DFT results

Compound	Space group	Functional	Volume [A^3/atom]
cubic titanium gallium nitride Ti₃GaN	Pm-3m	DFT (r2SCAN)	13.7